Computed values

compound & space group & case & theory & remark & result \\
\hline
Al1 N3 Sc2 & I4/mmm, No. 139 & - & HSE06 & - & lattice parameter a 3.105 angstrom; length of lattice vector c 12.97 angstrom; volumetric mass density 4.221 g/cm^3; average nearest-neighbor distance 2.083 angstrom; average bond length from Al to its 6 closest atoms 2.151 angstrom \\
(11-20)-oriented Mg2 Se4 Te1 Zn3 surface & R3m, No. 160 & 4.1 Å film & SOGGA & - & ionisation energy 5.74 eV \\
Fe7Co & Pmmm & neutral Fe vacancy (site 1 of 5), 32-atom cell, Co-rich & r2SCAN & - & E_form 1.88 eV \\
Al3 Ga1 P3 Sb1 & Amm2, No. 38 & - & HSE06 & - & compression modulus 79 GPa \\
NiCuAl2 & Cm & neutral Al vacancy (next to 9 Al and 3 Ni), 36-atom cell, from the pure elements & SOGGA & doubtful: it includes the strain energy of another functional's geometry & E_form 1.66 eV \\
(11-20)-oriented Al1 C1 Mo1 Ti1 surface & P63mc, No. 186 & 4.5 Å film & r2SCAN & - & WF 3.70 eV \\
C7 Ta4 Ti3 & R3m, No. 160 & - & r2SCAN & - & heat of formation -0.91 eV per atom \\
Ca1 Ga4 O7 & C2/c, No. 15 & substitutional Ru on the Ga site (Ru_Ga) (site 2 of 2), 1 in 16 & r2SCAN+rVV10 & doubtful: it includes the strain energy of another functional's geometry & ΔE_sub 5.34 eV \\
Ru1 Ta15 & Pm-3m, No. 221 & neutral Ru-on-Ta antisite (Ru_Ta) (site 4 of 4), 32-atom cell & PBEsol & - & density of states N(E) averaged over approximately EF ± 0.4 eV 1.078 states/eV per atom \\
(110)-oriented Nb1 Ni1 surface & P4/mmm, No. 123 & 13.4 Å film & BEEF-vdW & - & WF 4.29 eV \\
Al2 As1 In2 Sb3 & P-4m2, No. 115 & - & M11 & - & calculated largest spacing between adjacent energy levels near the Fermi level 4.592 eV; calculated energy gap between occupied and unoccupied states 4.592 eV \\
In1 Nb1 Pt6 & P4/mmm, No. 123 & substitutional Ti on the Nb site (Ti_Nb), 1 in 4 & GAM & doubtful: it includes the strain energy of another functional's geometry & ΔE_sub -0.67 eV \\
SrAg2Zn & R3m & - & LDA & - & Debye characteristic temperature from elastic data 208.6 K \\
A15 Cr3Ir & - & substitutional Sn on the Ir site (Sn_Ir), 12.5% Sn & r2SCAN & - & density of states N(E) averaged over approximately EF ± 0.4 eV 1.196 states/eV per atom \\
Ba1 P2 Sb1 & C2/m, No. 12 & - & vdW-DF3-opt2 & - & V/N 27.3 Å³ per atom \\
scheelite-type CsTcO4 & I41/a, No. 88 & - & rSCAN & - & calculated bandgap energy 4.02 eV \\